{"compound": "Y₂Pd(1 0 3) slab", "space_group": "I4/mmm, #139", "method": "DFT (r2SCAN)", "γ_surf [J/m^2]": 0.99}
{"compound": "Be6BN4", "space_group": "R3m", "system": "(0001) surface", "method": "DFT (r2SCAN)", "remark": "may be polar", "γ_surf [J/m^2]": 1.85}
{"compound": "AuScSe₂(011̄2) slab", "space_group": "R3̄m, #166", "method": "r2SCAN+rVV10", "γ_surf [J/m^2]": 0.44}
{"compound": "Ti5N2", "space_group": "C2/c", "system": "(11-1) surface", "method": "DFT (r2SCAN)", "γ_surf [J/m^2]": 2.40}
{"compound": "SrRhGe₃(0 0 1) slab", "space_group": "P4/nmm, #129", "method": "DFT (r2SCAN)", "γ_surf [J/m^2]": 0.59}
{"compound": "CaIrZn(0 2 1) slab", "space_group": "Cmcm, #63", "method": "DFT (r2SCAN)", "γ_surf [J/m^2]": 1.18}
{"compound": "WMo₆Be₆B₈(202̄1) slab", "space_group": "P6₃/m, #176", "method": "DFT (r2SCAN)", "γ_surf [J/m^2]": 2.74}
{"compound": "Ni₄Co₂O₅(O₂)", "space_group": "P3̄m1, #164", "system": "(0001) surface", "method": "r2SCAN+U", "γ_surf [J/m^2]": 0.27}
{"compound": "ScPtGe", "space_group": "Pnma", "system": "(101) surface", "method": "DFT (r2SCAN)", "γ_surf [J/m^2]": 1.35}
{"compound": "Ir₄BeB₃(0 0 1) slab", "space_group": "I4/mcm, #140", "method": "DFT-PBEsol", "γ_surf [J/m^2]": 1.57}
{"compound": "Li₁₀BaLa₄Al₄SiO₂₀(0 1 0) slab", "space_group": "Cm, #8", "method": "DFT (r2SCAN)", "γ_surf [J/m^2]": 1.31}
{"compound": "Zr₂Mo₃C₅(101̄1) slab", "space_group": "P6̄m2, #187", "method": "DFT (LDA)", "γ_surf [J/m^2]": 3.16}
{"compound": "ScTiW2", "space_group": "Fm-3m", "system": "(311) surface", "method": "DFT (r2SCAN)", "remark": "perhaps lowered by a distortion", "γ_surf [J/m^2]": 1.43}
{"compound": "Fe2Co4ZnAl", "space_group": "P4/mmm", "system": "(113) surface", "method": "DFT (r2SCAN)", "γ_surf [J/m^2]": 2.41}
{"compound": "ordered In₀.₈Ga₀.₂As(101̄1) slab", "space_group": "R3m, #160", "method": "DFT (r2SCAN)", "γ_surf [J/m^2]": 0.75}
{"compound": "CuSiB₆(1 0 0) slab", "space_group": "Cmce, #64", "method": "DFT (r2SCAN)", "remark": "may be polar", "γ_surf [J/m^2]": 2.17}
{"compound": "RhAsSe", "space_group": "P213", "system": "(100) surface", "method": "r2SCAN+rVV10", "γ_surf [J/m^2]": 1.35}
{"compound": "BeZnGe₂As₄(1 2 1) slab", "space_group": "I4̄, #82", "method": "DFT (r2SCAN)", "γ_surf [J/m^2]": 0.90}
{"compound": "KPa₂P₃(0001) slab", "space_group": "P3̄m1, #164", "system": "alternative slab cut", "method": "DFT (r2SCAN)", "γ_surf [J/m^2]": 0.81}
{"compound": "NaCu₅As₂S₈(1 1 0) slab", "space_group": "Pm, #6", "method": "DFT (r2SCAN)", "γ_surf [J/m^2]": 0.21}
{"compound": "SrNbON(112̄2) slab", "space_group": "P6₃mc, #186", "method": "DFT (r2SCAN)", "remark": "may be polar", "γ_surf [J/m^2]": 1.02}
{"compound": "RbGa₃O₅(1 0 0) slab", "space_group": "Pna2₁, #33", "method": "DFT (r2SCAN)", "γ_surf [J/m^2]": 0.79}
{"compound": "Rh5Ge3", "space_group": "Pbam", "system": "(111) surface", "method": "DFT (r2SCAN)", "γ_surf [J/m^2]": 1.76}
{"compound": "MgRh₂Ga(112̄1) slab", "space_group": "P6₃/mmc, #194", "method": "DFT (r2SCAN)", "γ_surf [J/m^2]": 1.60}
{"compound": "PbCdBr₄(2 1 1) slab", "space_group": "P2₁2₁2₁, #19", "method": "r2SCAN+rVV10", "remark": "perhaps lowered by a distortion", "γ_surf [J/m^2]": 0.28}
{"compound": "Sc₅Pd₄Pt₅ZnSn₄(1 3 0) slab", "space_group": "I4̄, #82", "method": "DFT (LDA)", "γ_surf [J/m^2]": 1.54}
{"compound": "Ti2GeSi3", "space_group": "C2", "system": "(010) surface", "method": "DFT (r2SCAN)", "γ_surf [J/m^2]": 1.67}
{"compound": "CsSrCaLaMg₈Al₈N₁₆(3 1 0) slab", "space_group": "I4̄, #82", "method": "DFT (r2SCAN)", "remark": "may be polar", "γ_surf [J/m^2]": 1.58}
{"compound": "HoGa3", "space_group": "Pm-3m", "system": "(210) surface", "method": "DFT (r2SCAN)", "γ_surf [J/m^2]": 0.96}
{"compound": "tantalum mononitride (TaN)", "space_group": "P6₃/mmc, #194", "system": "(101̄0) surface", "method": "DFT (r2SCAN)", "γ_surf [J/m^2]": 2.52}
{"compound": "(NH₄)₆Tl₃Mg₈RuF₂₇(011̄2) slab", "space_group": "R3̄, #148", "method": "DFT (r2SCAN)", "remark": "perhaps lowered by a distortion", "γ_surf [J/m^2]": 0.80}
{"compound": "inverse Heusler Mn₂NiAl(1 1 1) slab", "method": "DFT (r2SCAN)", "γ_surf [J/m^2]": 1.93}